Calculated properties

a-InGaZnO (In:Ga:Zn = 2:1:1), O atom (bonded to 2 In and 1 Ga; 3.38 Å from the defect) at interstitial H (charge -1; as H on metal; nearest metals In at 1.9 Å, In at 1.9 Å, In at 2.9 Å, Zn at 3.3 Å and Ga at 3.4 Å) by r2SCAN meta-GGA (remark: not checked against measurements; a learned potential made the glass; usually not the lowest form at this charge; without the cell's charged background, about 0.2 eV higher per unit of positive charge; with the core hole its sign may differ) -> initial-state ΔBE(O 1s) vs. the O mean in the defect-free film -0.51 eV, initial-state O 1s core-level shift (CLS) from the same atom's binding energy in the pristine structure -0.40 eV
a-InGaZnO4 at a low density of 4.75 g/cm³, O atom (bonded to 2 In and 1 Ga; to 3 In and 1 Ga without the defect; 3.19 Å from the defect) at interstitial H (charge -1; as a hydroxyl; nearest metals Zn at 2.5 Å, In at 2.7 Å, In at 2.7 Å, Ga at 2.9 Å and Ga at 3.6 Å) by r2SCAN meta-GGA (remark: not checked against measurements; a learned potential made the glass; it may ionize in a larger cell; metals trap two of the electrons, and in HSE06 such forms are almost never as stable as charge +1; without the cell's charged background, about 0.2 eV higher per unit of positive charge; with the core hole its sign may differ) -> initial-state ΔBE(O 1s) vs. the O mean in the defect-free film -1.01 eV, initial-state O 1s core-level shift (CLS) from the same atom's binding energy in the pristine structure -0.54 eV
a-InGaZnO (In:Ga:Zn = 5:1:3), O atom (bonded to 2 In and 2 Zn; 3.23 Å from the defect) at an O vacancy holding one H (charge +1; as H on metal; the missing O was bonded to 2 In and 1 Zn; nearest metals In at 2.1 Å, In at 2.1 Å, Zn at 2.2 Å, In at 3.2 Å and Zn at 3.2 Å) by r2SCAN meta-GGA (remark: not checked against measurements; a learned potential made the glass; without the cell's charged background, about 0.2 eV higher per unit of positive charge; with the core hole its sign may differ) -> initial-state ΔBE(O 1s) vs. the O mean in the defect-free film -0.42 eV, initial-state O 1s core-level shift (CLS) from the same atom's binding energy in the pristine structure -0.01 eV
a-InGaZnO (In:Ga:Zn = 3:1:1), O atom (bonded to 3 In and 1 Ga; 3.34 Å from the defect) at interstitial H (charge +1; as a hydroxyl; nearest metals In at 2.4 Å, In at 2.8 Å, Zn at 2.8 Å, In at 2.8 Å and In at 2.9 Å) by r2SCAN meta-GGA (remark: not checked against measurements; a learned potential made the glass; without the cell's charged background, about 0.2 eV higher per unit of positive charge; with the core hole its sign may differ) -> initial-state ΔBE(O 1s) vs. the O mean in the defect-free film 0.88 eV, initial-state O 1s core-level shift (CLS) from the same atom's binding energy in the pristine structure 0.01 eV
a-InGaO (In:Ga = 3:1), O atom (bonded to 1 In and 2 Ga; to 2 In and 2 Ga without the defect; 2.62 Å from the defect) at interstitial H (charge +1; as a hydroxyl; nearest metals Ga at 2.4 Å, In at 2.5 Å, Ga at 2.5 Å, In at 2.5 Å and In at 2.6 Å) by r2SCAN meta-GGA (remark: not checked against measurements; a learned potential made the glass; the structure isn't a minimum in HSE06; without the cell's charged background, about 0.2 eV higher per unit of positive charge; with the core hole its sign may differ) -> initial-state ΔBE(O 1s) vs. the O mean in the defect-free film 0.50 eV, initial-state O 1s core-level shift (CLS) from the same atom's binding energy in the pristine structure 0.03 eV
a-InGaZnO (In:Ga:Zn = 1:4:1), O atom (bonded to 4 Ga; 2.81 Å from the defect) at an O vacancy holding two H (charge 0; as two H on metals; the missing O was bonded to 3 Ga; nearest metals Ga at 1.8 Å, Ga at 2.0 Å, Ga at 2.4 Å, Ga at 2.8 Å and Zn at 3.2 Å) by r2SCAN meta-GGA (remark: not checked against measurements; a learned potential made the glass; with the core hole its sign may differ) -> initial-state ΔBE(O 1s) vs. the O mean in the defect-free film 0.41 eV, initial-state O 1s core-level shift (CLS) from the same atom's binding energy in the pristine structure 0.01 eV
amorphous In-Ga-Zn oxide (In:Ga:Zn = 3:1:2), O atom (bonded to 2 In and 1 Ga; 3.60 Å from the defect) at interstitial H (charge +1; as a hydroxyl; nearest metals Zn at 2.5 Å, In at 2.5 Å, Zn at 2.7 Å, In at 2.8 Å and Ga at 3.5 Å) by r2SCAN meta-GGA (remark: not checked against measurements; a learned potential made the glass; includes a lasting rearrangement of the glass; without the cell's charged background, about 0.2 eV higher per unit of positive charge; with the core hole its sign may differ) -> initial-state ΔBE(O 1s) vs. the O mean in the defect-free film -0.20 eV, initial-state O 1s core-level shift (CLS) from the same atom's binding energy in the pristine structure 0.41 eV
a-InZnO (In:Zn = 1:1), O atom (bonded to 1 In and 3 Zn; 3.51 Å from the defect) at interstitial H (charge -1; as a hydroxyl; nearest metals Zn at 2.3 Å, In at 2.5 Å, In at 2.6 Å, In at 2.8 Å and In at 2.8 Å) by r2SCAN meta-GGA (remark: not checked against measurements; a learned potential made the glass; metals trap two of the electrons, and in HSE06 such forms are almost never as stable as charge +1; includes a lasting rearrangement of the glass; without the cell's charged background, about 0.2 eV higher per unit of positive charge; with the core hole its sign may differ) -> initial-state ΔBE(O 1s) vs. the O mean in the defect-free film 0.18 eV, initial-state O 1s core-level shift (CLS) from the same atom's binding energy in the pristine structure 0.08 eV